Relaxed structures from a DFT study of Mo on Si's site at the C core of the basal 90° Shockley partial in SiC (P63mc)

They can include metastable forms and reference structures, such as a clean host or a free molecule. Learned potentials proposed many of the starting structures, and made any amorphous part.

The defect in the dipole's cell (C448MoSi447, charge +2), relaxed in r2SCAN:
896
Lattice="19.5304 -20.1947 -1.4829 17.7455 20.1947 1.5496 0 0 12.3107" pbc="T T T"
C 7.016 -2.978 -0.081
Si 5.314 -2.281 -0.076
C 19.102 -17.971 -0.021
Si 20.899 -17.345 -0.018
C 20.984 -15.452 0.002
C 15.69 -15.424 -0.007
Si 17.464 -14.799 0.001
Si 22.775 -14.826 0.01
C 17.5 -12.907 0.018
C 22.815 -12.922 0.03
Si 15.738 -12.273 0.017
Si 21.041 -12.285 0.027
C 10.429 -10.413 0.023
C 15.737 -10.395 0.032
C 21.052 -10.391 0.042
Si 13.964 -9.777 0.031
Si 19.273 -9.759 0.041
C 8.648 -7.949 0.007
C 13.942 -7.899 0.046
Si 10.42 -7.355 0.035
C 31.811 -5.317 0.032
Si 6.935 -4.865 -0.034
Si 28.179 -4.582 0.039
C 33.732 -2.812 0.002
C 28.17 -2.602 0.005
Si 31.967 -2.154 -0.013
Si 26.389 -12.311 0.05
C 26.399 -10.396 0.054
Si 24.619 -9.747 0.052
C 19.251 -7.863 0.056
C 24.616 -7.831 0.064
C 29.973 -7.826 0.053
Si 15.698 -7.259 0.054
Si 21.023 -7.231 0.063
Si 26.399 -7.18 0.066
C 10.41 -5.501 0.054
C 15.646 -5.375 0.074
C 20.97 -5.339 0.081
C 26.383 -5.257 0.078
Si 12.139 -4.813 0.065
Si 17.394 -4.728 0.08
Si 22.738 -4.695 0.089
C 12.075 -2.924 0.096
C 17.28 -2.835 0.1
C 22.626 -2.798 0.114
Si 10.31 -2.375 0.083
Si 15.486 -2.22 0.105
Si 20.797 -2.189 0.107
Si 26.228 -2.081 0.129
C 15.261 -0.334 0.128
C 20.589 -0.304 0.122
Si 18.776 0.323 0.111
C 9.992 -0.511 0.169
Si 13.437 0.28 0.156
Si 24.053 0.371 0.189
C 25.846 -0.223 0.296
C 29.626 -0.197 1.317
C 7.8 -0.609 1.402
C 2.907 -0.323 1.44
Si 4.728 0.281 1.411
Si 31.415 0.388 1.439
Si 18.245 -17.332 1.52
C 23.655 -15.471 1.547
C 18.328 -15.442 1.537
Si 14.835 -14.773 1.534
Si 20.11 -14.811 1.544
Si 7.767 -7.349 1.541
C 7.777 -5.485 1.529
C 4.425 -2.892 1.475
C 30.997 -2.76 1.537
Si 7.819 -2.469 1.511
Si 2.7 -2.222 1.471
Si 34.666 -2.187 1.536
Si 29.209 -2.055 1.507
C 34.876 -0.292 1.501
Si 36.679 0.333 1.515
C 4.939 2.177 1.456
C 31.588 2.275 1.507
Si 6.763 2.796 1.497
Si 33.363 2.885 1.522
Si 28.167 3.027 1.533
C 6.819 4.69 1.512
C 28.18 4.872 1.544
Si 29.95 5.456 1.544
Si 10.431 10.439 1.545
C 15.798 12.31 1.533
C 21.099 12.282 1.54
Si 17.582 12.929 1.532
Si 22.87 12.882 1.541
Si 12.242 12.973 1.531
C 17.641 14.823 1.514
C 22.907 14.763 1.521
Si 19.431 15.447 1.511
Si 14.097 15.483 1.51
C 19.55 17.346 1.485
Si 17.806 17.993 1.483
C 14.857 -12.893 1.553
C 20.152 -12.913 1.562
C 25.487 -12.939 1.584
Si 13.093 -12.268 1.552
Si 18.383 -12.281 1.561
Si 23.71 -12.291 1.575
C 13.088 -10.403 1.566
C 18.389 -10.394 1.576
C 23.725 -10.388 1.587
Si 11.314 -9.803 1.564
Si 16.614 -9.763 1.575
Si 21.941 -9.754 1.585
Si 27.292 -9.747 1.596
C 11.301 -7.941 1.573
C 16.589 -7.874 1.59
C 21.928 -7.85 1.599
C 27.296 -7.819 1.601
Si 13.054 -7.294 1.584
Si 18.353 -7.242 1.597
Si 23.706 -7.211 1.605
Si 29.079 -7.173 1.591
C 13.015 -5.417 1.604
C 18.296 -5.354 1.615
C 23.666 -5.311 1.623
C 29.092 -5.237 1.579
Si 9.539 -4.896 1.585
Si 14.751 -4.75 1.614
Si 20.055 -4.714 1.623
Si 30.923 -4.663 1.568
Si 25.445 -4.649 1.628
C 9.543 -3.031 1.625
C 14.643 -2.856 1.637
C 19.937 -2.82 1.643
Si 12.855 -2.259 1.647
Si 18.128 -2.201 1.64
C 10.502 2.099 1.628
C 15.942 2.202 1.631
C 21.252 2.229 1.636
C 26.433 2.39 1.635
Si 12.312 2.772 1.629
Si 17.705 2.838 1.626
Si 22.986 2.879 1.638
C 12.24 4.674 1.593
C 17.618 4.726 1.603
C 22.923 4.761 1.606
Si 8.632 5.297 1.562
Si 14.027 5.334 1.595
Si 19.382 5.365 1.601
Si 24.663 5.435 1.594
C 8.638 7.222 1.554
C 13.994 7.24 1.574
C 19.341 7.257 1.581
C 24.644 7.303 1.577
C 29.955 7.323 1.561
Si 12.209 7.869 1.568
Si 17.56 7.879 1.576
Si 22.869 7.895 1.579
Si 28.181 7.925 1.564
C 12.208 9.78 1.551
C 17.55 9.77 1.557
C 22.857 9.767 1.564
Si 15.777 10.407 1.552
Si 21.088 10.395 1.558
Si 26.398 10.381 1.566
C 25.353 -2.748 1.662
Si 23.488 -2.159 1.66
C 12.533 -0.377 1.706
C 17.925 -0.316 1.651
C 23.221 -0.28 1.708
Si 16.109 0.31 1.659
Si 21.421 0.339 1.669
Si 10.63 0.192 1.769
Si 26.625 0.546 1.878
Si 28.831 0.55 2.813
Si 7.274 0.258 2.939
C 6.969 -3.021 3.044
Si 5.291 -2.277 3.02
C 5.494 -0.37 2.972
C 32.235 -0.264 2.99
Si 2.052 0.32 2.989
Si 34.034 0.35 3.035
C 7.645 2.119 3.018
C 2.235 2.21 3.003
C 29.01 2.395 3.047
Si 4.045 2.828 3.004
Si 16.775 15.463 3.049
C 16.891 17.362 3.027
C 19.098 -17.971 3.06
Si 20.896 -17.345 3.064
C 20.982 -15.452 3.081
C 15.689 -15.424 3.07
Si 17.463 -14.8 3.078
Si 22.773 -14.824 3.09
C 17.499 -12.908 3.096
C 22.814 -12.921 3.109
Si 15.737 -12.274 3.094
Si 21.041 -12.285 3.105
Si 26.389 -12.31 3.129
C 10.429 -10.413 3.099
C 15.736 -10.395 3.109
C 21.052 -10.391 3.12
C 26.399 -10.395 3.132
Si 13.964 -9.776 3.107
Si 19.272 -9.759 3.118
Si 24.618 -9.747 3.129
C 8.647 -7.949 3.084
C 13.941 -7.897 3.121
C 19.251 -7.863 3.133
C 24.615 -7.831 3.141
C 29.972 -7.825 3.13
Si 10.417 -7.349 3.107
Si 15.697 -7.257 3.13
Si 21.022 -7.231 3.14
Si 26.398 -7.18 3.143
C 10.405 -5.491 3.123
C 15.644 -5.373 3.148
C 31.811 -5.317 3.109
Si 6.916 -4.882 3.069
Si 12.135 -4.811 3.146
Si 28.178 -4.58 3.114
C 33.732 -2.812 3.08
C 28.168 -2.603 3.081
Si 31.966 -2.153 3.063
C 34.205 2.239 3.059
Si 9.534 2.692 3.138
Si 30.769 2.947 3.051
C 9.523 4.623 3.114
C 14.938 4.709 3.138
C 20.279 4.737 3.145
C 25.547 4.834 3.133
C 30.813 4.818 3.077
Si 5.924 5.346 3.052
Si 11.322 5.298 3.125
Si 16.713 5.353 3.137
Si 22.031 5.383 3.141
Si 27.301 5.472 3.092
C 11.311 7.22 3.106
C 16.673 7.251 3.117
C 21.997 7.267 3.12
C 27.296 7.329 3.1
Si 9.533 7.868 3.094
Si 14.887 7.873 3.111
Si 20.22 7.882 3.117
Si 25.52 7.915 3.112
C 9.537 9.789 3.084
C 14.883 9.772 3.093
C 20.207 9.766 3.099
C 25.511 9.775 3.106
Si 13.106 10.417 3.087
Si 18.437 10.401 3.093
Si 23.738 10.385 3.1
C 13.126 12.329 3.072
C 18.454 12.297 3.075
C 23.739 12.26 3.085
Si 14.919 12.943 3.069
Si 20.23 12.912 3.075
C 14.973 14.841 3.052
C 20.283 14.802 3.056
Si 22.062 15.407 3.057
C 20.969 -5.339 3.158
C 26.383 -5.257 3.156
Si 17.392 -4.727 3.156
Si 22.737 -4.695 3.167
C 12.067 -2.923 3.182
C 17.275 -2.833 3.175
C 22.623 -2.8 3.193
Si 10.301 -2.388 3.209
Si 15.477 -2.218 3.178
Si 20.794 -2.188 3.185
Si 26.225 -2.081 3.203
C 15.239 -0.333 3.197
C 20.58 -0.304 3.202
Si 13.401 0.277 3.23
Si 18.773 0.324 3.189
C 13.243 2.17 3.175
C 18.609 2.215 3.169
C 23.868 2.26 3.182
Si 15.022 2.817 3.165
Si 20.359 2.852 3.169
Si 25.567 2.976 3.167
Si 24.044 0.371 3.259
C 25.837 -0.223 3.365
C 9.829 -0.555 3.462
C 8.259 -0.56 4.213
C 29.619 -0.199 4.386
Si 7.87 -2.4 4.541
C 2.885 -0.321 4.534
Si 4.685 0.298 4.519
Si 31.407 0.388 4.508
C 4.918 2.187 4.544
C 17.99 19.89 4.542
Si 18.242 -17.331 4.6
C 23.653 -15.468 4.628
C 18.326 -15.442 4.616
Si 14.834 -14.773 4.61
Si 20.109 -14.811 4.623
C 14.857 -12.893 4.63
C 20.151 -12.913 4.641
Si 13.092 -12.269 4.629
Si 18.383 -12.281 4.638
C 13.088 -10.403 4.643
Si 11.313 -9.803 4.639
C 11.3 -7.939 4.645
Si 7.766 -7.358 4.622
C 7.778 -5.503 4.61
Si 30.922 -4.663 4.644
C 4.412 -2.887 4.561
C 30.994 -2.76 4.613
Si 2.69 -2.22 4.557
Si 34.661 -2.187 4.615
Si 29.206 -2.059 4.58
C 34.864 -0.292 4.586
Si 36.672 0.333 4.6
C 31.586 2.275 4.583
Si 6.753 2.794 4.56
Si 33.361 2.884 4.598
Si 28.166 3.028 4.6
C 6.812 4.69 4.59
C 28.18 4.871 4.62
Si 8.625 5.292 4.64
Si 29.95 5.456 4.618
C 8.636 7.221 4.632
C 29.955 7.322 4.638
Si 12.206 7.865 4.644
Si 28.181 7.925 4.64
C 12.207 9.778 4.627
C 17.55 9.77 4.635
C 22.856 9.766 4.641
Si 10.431 10.438 4.622
Si 15.776 10.407 4.629
Si 21.086 10.392 4.636
Si 26.398 10.382 4.643
C 15.798 12.309 4.611
C 21.094 12.277 4.618
Si 17.581 12.929 4.611
Si 22.865 12.875 4.621
Si 12.241 12.973 4.608
C 22.894 14.748 4.604
C 17.639 14.823 4.593
Si 19.428 15.447 4.591
Si 14.097 15.483 4.587
C 19.544 17.346 4.567
Si 17.8 17.993 4.563
C 25.487 -12.94 4.663
Si 23.71 -12.292 4.653
C 18.389 -10.394 4.653
C 23.724 -10.388 4.665
Si 16.614 -9.764 4.651
Si 21.941 -9.754 4.662
Si 27.292 -9.747 4.674
C 16.589 -7.874 4.666
C 21.928 -7.851 4.677
C 27.296 -7.819 4.679
Si 13.054 -7.296 4.66
Si 18.353 -7.243 4.674
Si 23.706 -7.211 4.683
Si 29.079 -7.174 4.668
C 13.017 -5.421 4.679
C 18.296 -5.354 4.691
C 23.665 -5.311 4.7
C 29.091 -5.238 4.655
Si 9.538 -4.915 4.669
Si 14.752 -4.751 4.69
Si 20.055 -4.714 4.7
Si 25.444 -4.651 4.704
C 9.547 -3.08 4.721
C 14.648 -2.858 4.715
C 19.937 -2.82 4.72
C 25.352 -2.749 4.738
Si 12.863 -2.26 4.729
Si 18.127 -2.201 4.715
Si 23.487 -2.161 4.736
C 17.921 -0.316 4.726
Si 16.104 0.309 4.729
Si 21.418 0.339 4.745
C 10.502 2.088 4.707
C 15.941 2.201 4.706
C 21.253 2.229 4.713
C 26.431 2.393 4.706
Si 12.305 2.771 4.704
Si 17.705 2.837 4.703
Si 22.986 2.88 4.712
C 12.237 4.672 4.67
C 17.618 4.725 4.68
C 22.924 4.761 4.684
Si 14.024 5.332 4.671
Si 19.381 5.365 4.679
Si 24.664 5.434 4.67
C 13.993 7.239 4.652
C 19.341 7.257 4.659
C 24.645 7.302 4.655
Si 17.56 7.879 4.653
Si 22.869 7.895 4.656
C 12.555 -0.378 4.798
C 23.22 -0.281 4.784
Si 10.682 0.191 4.91
Si 26.614 0.549 4.928
Si 7.473 0.214 5.854
Si 28.817 0.556 5.863
C 5.603 -0.361 5.993
C 19.098 -17.97 6.139
Si 20.896 -17.343 6.144
C 15.686 -15.423 6.148
Si 6.929 -4.86 6.132
C 7.002 -2.984 6.089
Si 5.321 -2.26 6.078
Si 31.956 -2.155 6.141
C 32.204 -0.263 6.077
Si 2.049 0.322 6.077
Si 34.024 0.353 6.12
C 7.678 2.11 6.067
C 2.232 2.213 6.086
C 34.199 2.24 6.139
C 29.008 2.393 6.118
Si 4.042 2.833 6.087
Si 30.768 2.949 6.122
Si 5.925 5.344 6.128
C 13.125 12.329 6.15
Si 14.918 12.944 6.147
C 14.971 14.841 6.13
C 20.279 14.802 6.135
Si 22.057 15.41 6.137
Si 16.773 15.463 6.128
C 16.887 17.363 6.108
C 20.982 -15.451 6.161
Si 17.462 -14.799 6.156
Si 22.773 -14.824 6.169
C 17.499 -12.908 6.174
C 22.814 -12.921 6.188
Si 15.737 -12.274 6.172
Si 21.04 -12.285 6.183
Si 26.39 -12.31 6.206
C 10.43 -10.415 6.176
C 15.736 -10.396 6.187
C 21.052 -10.391 6.198
C 26.399 -10.395 6.21
Si 13.964 -9.778 6.184
Si 19.272 -9.759 6.196
Si 24.618 -9.748 6.207
C 8.649 -7.955 6.163
C 13.942 -7.9 6.196
C 19.251 -7.863 6.211
C 24.615 -7.831 6.219
C 29.972 -7.825 6.208
Si 10.421 -7.359 6.186
Si 15.698 -7.259 6.206
Si 21.022 -7.231 6.218
Si 26.398 -7.182 6.221
C 10.412 -5.508 6.202
C 15.646 -5.375 6.224
C 20.97 -5.339 6.235
C 26.382 -5.259 6.233
C 31.809 -5.315 6.187
Si 12.141 -4.822 6.223
Si 17.395 -4.728 6.233
Si 22.738 -4.695 6.244
Si 28.176 -4.586 6.19
C 33.725 -2.809 6.159
C 28.164 -2.609 6.156
C 13.249 2.17 6.249
C 18.611 2.215 6.245
Si 9.547 2.696 6.208
Si 15.025 2.819 6.24
Si 20.36 2.852 6.246
Si 25.569 2.977 6.236
C 9.529 4.627 6.192
C 14.939 4.71 6.215
C 20.279 4.737 6.222
C 25.549 4.832 6.212
C 30.812 4.818 6.153
Si 11.324 5.3 6.202
Si 16.714 5.354 6.214
Si 22.032 5.383 6.218
Si 27.303 5.47 6.168
C 11.312 7.221 6.184
C 16.673 7.252 6.195
C 21.998 7.267 6.198
C 27.297 7.327 6.178
Si 9.533 7.868 6.171
Si 14.887 7.874 6.188
Si 20.22 7.882 6.195
Si 25.521 7.914 6.19
C 9.537 9.789 6.161
C 14.883 9.773 6.17
C 20.207 9.765 6.178
C 25.512 9.773 6.183
Si 13.106 10.417 6.164
Si 18.437 10.402 6.171
Si 23.737 10.382 6.179
C 18.454 12.297 6.153
C 23.738 12.255 6.163
Si 20.229 12.912 6.153
C 12.085 -2.936 6.261
C 17.281 -2.835 6.251
C 22.625 -2.799 6.273
Si 10.323 -2.412 6.285
Si 15.487 -2.22 6.253
Si 20.796 -2.189 6.263
Si 26.227 -2.093 6.277
C 15.259 -0.334 6.274
C 20.585 -0.304 6.281
Si 13.432 0.278 6.306
Si 18.775 0.323 6.264
Si 24.035 0.376 6.33
C 23.871 2.262 6.26
C 25.843 -0.226 6.429
C 9.892 -0.576 6.565
C 8.323 -0.561 7.248
C 29.53 -0.194 7.478
C 4.434 -2.877 7.628
Si 7.896 -2.394 7.6
Si 2.707 -2.217 7.629
C 2.933 -0.32 7.599
Si 4.761 0.293 7.561
Si 31.398 0.405 7.6
C 4.938 2.184 7.613
Si 6.774 2.777 7.611
Si 17.799 17.993 7.645
C 17.99 19.89 7.626
Si 18.242 -17.33 7.677
C 23.659 -15.473 7.705
C 18.326 -15.44 7.693
Si 14.834 -14.773 7.691
Si 20.109 -14.81 7.701
C 14.857 -12.894 7.708
C 20.151 -12.913 7.718
C 25.489 -12.945 7.739
Si 13.093 -12.269 7.708
Si 18.383 -12.281 7.716
Si 23.712 -12.293 7.731
C 13.089 -10.405 7.72
C 18.389 -10.393 7.731
C 23.725 -10.389 7.742
Si 11.315 -9.807 7.718
Si 16.614 -9.764 7.729
Si 21.942 -9.755 7.74
C 11.304 -7.946 7.724
C 16.589 -7.875 7.744
Si 7.767 -7.356 7.695
Si 13.057 -7.302 7.737
Si 29.079 -7.175 7.745
C 7.78 -5.498 7.68
C 29.09 -5.239 7.733
Si 9.545 -4.927 7.743
Si 30.919 -4.662 7.722
C 30.984 -2.753 7.692
Si 34.661 -2.186 7.693
Si 29.186 -2.076 7.665
C 34.868 -0.291 7.661
Si 36.675 0.335 7.679
C 31.575 2.281 7.663
Si 33.36 2.887 7.678
Si 28.174 3.022 7.675
C 6.821 4.68 7.662
C 12.243 4.675 7.747
C 28.18 4.864 7.699
Si 8.63 5.295 7.713
Si 14.028 5.335 7.748
Si 24.665 5.433 7.749
Si 29.95 5.454 7.696
C 8.637 7.222 7.709
C 13.995 7.241 7.729
C 19.342 7.257 7.736
C 24.645 7.3 7.732
C 29.955 7.32 7.715
Si 12.208 7.867 7.72
Si 17.561 7.88 7.731
Si 22.869 7.894 7.734
Si 28.182 7.924 7.717
C 12.208 9.78 7.705
C 17.551 9.771 7.713
C 22.857 9.764 7.72
Si 10.431 10.439 7.699
Si 15.777 10.408 7.706
Si 21.088 10.394 7.713
Si 26.399 10.378 7.722
C 15.798 12.31 7.689
C 21.098 12.281 7.695
Si 17.581 12.929 7.688
Si 22.869 12.881 7.697
Si 12.241 12.974 7.686
C 17.638 14.823 7.671
C 22.904 14.759 7.679
Si 19.427 15.447 7.671
Si 14.095 15.484 7.665
C 19.542 17.346 7.65
Si 27.292 -9.747 7.751
C 21.928 -7.851 7.754
C 27.295 -7.819 7.757
Si 18.353 -7.243 7.751
Si 23.706 -7.212 7.76
C 13.025 -5.43 7.755
C 18.297 -5.355 7.769
C 23.667 -5.31 7.778
Si 14.759 -4.756 7.767
Si 20.055 -4.715 7.777
Si 25.446 -4.652 7.783
C 9.562 -3.096 7.795
C 14.664 -2.862 7.791
C 19.939 -2.822 7.798
C 25.359 -2.746 7.819
Si 12.886 -2.268 7.802
Si 18.131 -2.203 7.792
Si 23.491 -2.163 7.817
C 17.932 -0.317 7.802
Si 16.123 0.309 7.803
Si 21.423 0.34 7.825
C 10.521 2.081 7.781
C 15.947 2.202 7.782
C 21.256 2.229 7.791
C 26.439 2.384 7.784
Si 12.317 2.774 7.777
Si 17.708 2.839 7.779
Si 22.989 2.882 7.792
C 17.62 4.726 7.757
C 22.925 4.761 7.762
Si 19.383 5.366 7.756
C 12.603 -0.381 7.871
C 23.238 -0.279 7.866
Si 10.748 0.176 7.983
Si 26.558 0.556 7.969
Si 7.521 0.223 8.896
Si 28.9 0.568 9.033
C 5.655 -0.363 9.067
C 32.216 -0.261 9.144
Si 2.079 0.321 9.143
C 7.701 2.113 9.143
C 19.101 -17.97 9.213
Si 20.9 -17.344 9.217
C 20.984 -15.452 9.236
C 15.688 -15.423 9.227
Si 17.463 -14.798 9.234
Si 22.775 -14.826 9.244
C 8.649 -7.954 9.239
Si 6.937 -4.86 9.204
C 7.016 -2.977 9.155
C 33.726 -2.809 9.236
C 28.172 -2.617 9.242
Si 5.336 -2.259 9.151
Si 31.959 -2.154 9.219
Si 34.029 0.353 9.191
C 2.243 2.212 9.161
C 34.199 2.241 9.215
C 28.999 2.395 9.21
Si 4.056 2.826 9.158
Si 30.773 2.953 9.213
C 30.809 4.818 9.234
Si 5.929 5.337 9.2
Si 27.304 5.47 9.248
Si 9.534 7.87 9.247
C 9.538 9.79 9.238
C 14.883 9.774 9.248
Si 13.106 10.418 9.241
Si 18.438 10.403 9.249
C 13.125 12.33 9.227
C 18.456 12.299 9.23
C 23.739 12.256 9.239
Si 14.918 12.944 9.225
Si 20.232 12.915 9.23
C 14.971 14.842 9.208
C 20.286 14.806 9.212
Si 22.066 15.417 9.209
Si 16.773 15.464 9.207
C 16.886 17.363 9.187
C 17.499 -12.907 9.252
C 22.815 -12.922 9.264
Si 15.737 -12.274 9.25
Si 21.041 -12.285 9.261
Si 26.39 -12.311 9.283
C 10.43 -10.414 9.255
C 15.737 -10.396 9.265
C 21.052 -10.391 9.275
C 26.4 -10.396 9.287
Si 13.964 -9.778 9.263
Si 19.272 -9.76 9.274
Si 24.619 -9.748 9.285
C 13.942 -7.9 9.277
C 19.251 -7.863 9.289
C 24.615 -7.831 9.297
C 29.972 -7.825 9.286
Si 10.423 -7.363 9.263
Si 15.698 -7.26 9.285
Si 21.022 -7.232 9.296
Si 26.398 -7.182 9.299
C 10.419 -5.514 9.279
C 15.648 -5.376 9.304
C 20.97 -5.339 9.313
C 26.384 -5.259 9.312
C 31.809 -5.315 9.264
Si 12.153 -4.833 9.298
Si 17.396 -4.729 9.311
Si 22.738 -4.696 9.322
Si 28.18 -4.591 9.273
C 12.115 -2.955 9.331
C 17.286 -2.837 9.331
C 22.626 -2.8 9.349
Si 10.364 -2.446 9.343
Si 15.495 -2.222 9.332
Si 20.796 -2.19 9.341
C 15.286 -0.335 9.347
Si 18.776 0.323 9.344
C 13.265 2.174 9.321
C 18.611 2.214 9.324
C 23.877 2.264 9.337
Si 9.57 2.709 9.274
Si 15.035 2.824 9.316
Si 20.361 2.853 9.325
Si 25.576 2.975 9.335
C 9.536 4.634 9.265
C 14.944 4.714 9.292
C 20.28 4.737 9.3
C 25.552 4.83 9.288
Si 11.331 5.306 9.277
Si 16.717 5.356 9.291
Si 22.032 5.383 9.297
C 11.314 7.225 9.261
C 16.675 7.253 9.272
C 21.998 7.267 9.276
C 27.298 7.327 9.255
Si 14.889 7.876 9.265
Si 20.221 7.883 9.272
Si 25.521 7.913 9.267
C 20.208 9.766 9.255
C 25.512 9.772 9.261
Si 23.738 10.383 9.256
Si 26.249 -2.099 9.359
C 20.586 -0.305 9.358
Si 13.479 0.283 9.369
Si 24.061 0.385 9.411
C 25.931 -0.218 9.52
C 9.983 -0.616 9.583
C 8.508 -0.6 10.209
C 29.619 -0.201 10.565
Si 4.803 0.285 10.637
C 4.436 -2.885 10.696
Si 7.921 -2.415 10.665
Si 2.712 -2.219 10.703
Si 29.208 -2.069 10.745
C 2.95 -0.322 10.676
C 34.872 -0.291 10.732
Si 36.68 0.334 10.749
Si 31.423 0.393 10.682
C 4.954 2.178 10.693
C 31.584 2.278 10.742
Si 6.778 2.778 10.674
C 6.828 4.679 10.741
C 17.641 14.824 10.748
Si 19.431 15.449 10.746
Si 14.095 15.484 10.743
C 19.55 17.348 10.722
Si 17.806 17.994 10.72
C 18.008 19.891 10.698
Si 18.245 -17.331 10.753
C 23.66 -15.474 10.779
C 18.328 -15.441 10.77
Si 14.835 -14.772 10.769
Si 20.11 -14.811 10.777
C 14.858 -12.892 10.786
C 20.151 -12.913 10.795
C 25.49 -12.944 10.815
Si 13.093 -12.268 10.786
Si 18.383 -12.281 10.794
Si 23.712 -12.293 10.807
C 13.088 -10.403 10.799
C 18.389 -10.393 10.809
C 23.726 -10.389 10.82
Si 11.314 -9.805 10.798
Si 16.614 -9.764 10.808
Si 21.942 -9.754 10.818
Si 27.292 -9.747 10.829
C 11.302 -7.942 10.807
C 16.589 -7.875 10.823
C 21.929 -7.85 10.832
C 27.296 -7.819 10.835
Si 7.767 -7.357 10.771
Si 13.056 -7.3 10.819
Si 18.353 -7.243 10.83
Si 23.707 -7.211 10.838
Si 29.08 -7.175 10.825
C 7.783 -5.499 10.754
C 13.023 -5.426 10.84
C 18.297 -5.355 10.848
C 29.092 -5.239 10.813
Si 9.55 -4.932 10.818
Si 14.759 -4.755 10.847
Si 30.923 -4.665 10.802
C 30.996 -2.76 10.771
Si 34.664 -2.186 10.769
C 10.543 2.1 10.84
Si 12.335 2.786 10.848
Si 33.362 2.887 10.757
Si 28.165 3.031 10.778
C 12.251 4.683 10.823
C 17.619 4.726 10.835
C 22.925 4.761 10.839
C 28.181 4.872 10.778
Si 8.637 5.299 10.787
Si 14.034 5.339 10.825
Si 19.382 5.366 10.834
Si 24.665 5.433 10.828
Si 29.95 5.457 10.779
C 8.639 7.224 10.786
C 13.997 7.244 10.806
C 19.342 7.257 10.814
C 24.646 7.3 10.809
C 29.955 7.322 10.794
Si 12.21 7.871 10.797
Si 17.561 7.88 10.809
Si 22.87 7.894 10.811
Si 28.182 7.924 10.796
C 12.208 9.781 10.782
C 17.551 9.771 10.791
C 22.857 9.765 10.797
Si 10.431 10.439 10.777
Si 15.777 10.408 10.784
Si 21.089 10.395 10.791
Si 26.398 10.378 10.799
C 15.798 12.31 10.766
C 21.1 12.282 10.772
Si 17.583 12.93 10.766
Si 22.871 12.882 10.773
Si 12.241 12.974 10.763
C 22.91 14.761 10.753
C 23.667 -5.31 10.856
Si 20.055 -4.715 10.856
Si 25.446 -4.65 10.86
C 9.577 -3.108 10.854
C 14.665 -2.862 10.871
C 19.938 -2.821 10.877
C 25.36 -2.744 10.892
Si 12.889 -2.266 10.876
Si 18.13 -2.203 10.873
Si 23.495 -2.163 10.891
C 12.655 -0.374 10.916
C 17.929 -0.317 10.885
C 23.25 -0.28 10.935
Si 16.117 0.309 10.89
Si 21.429 0.34 10.897
C 15.944 2.202 10.863
C 21.256 2.229 10.868
C 26.435 2.391 10.875
Si 17.707 2.838 10.859
Si 22.99 2.88 10.874
Si 10.841 0.199 10.982
Si 26.64 0.554 11.135
Mo 7.814 0.217 12.045
Si 28.84 0.556 12.073
C 5.606 -0.41 12.18
C 32.237 -0.264 12.225
Si 2.07 0.32 12.213
C 2.243 2.211 12.234
Si 4.056 2.825 12.234
Si 34.037 0.351 12.268
C 7.734 2.198 12.258
C 34.204 2.24 12.292
C 29.014 2.399 12.286
Si 30.771 2.951 12.291
C 9.547 4.652 12.341
C 30.814 4.82 12.312
Si 5.929 5.338 12.28
Si 27.301 5.472 12.328
C 11.317 7.229 12.338
C 16.674 7.252 12.35
C 27.296 7.329 12.334
Si 9.535 7.87 12.326
Si 14.888 7.875 12.344
Si 25.521 7.914 12.345
C 9.538 9.79 12.316
C 14.883 9.774 12.326
C 20.208 9.767 12.333
C 25.512 9.774 12.339
Si 13.106 10.418 12.32
Si 18.438 10.402 12.327
Si 23.737 10.384 12.333
C 13.125 12.33 12.305
C 18.456 12.298 12.308
C 23.739 12.258 12.317
Si 14.919 12.944 12.302
Si 20.232 12.914 12.307
C 14.972 14.842 12.284
C 20.287 14.804 12.288
Si 22.066 15.413 12.282
Si 16.775 15.463 12.283
C 16.889 17.363 12.261
C 13.249 2.173 12.408
C 18.61 2.215 12.402
C 23.87 2.26 12.418
Si 9.624 2.745 12.358
Si 15.028 2.82 12.399
Si 20.36 2.852 12.403
Si 25.569 2.976 12.411
C 14.94 4.711 12.371
C 20.279 4.737 12.377
C 25.548 4.834 12.368
Si 11.341 5.315 12.355
Si 16.715 5.355 12.37
Si 22.032 5.383 12.375
C 21.998 7.267 12.353
Si 20.221 7.883 12.35
C 18.003 19.89 13.768
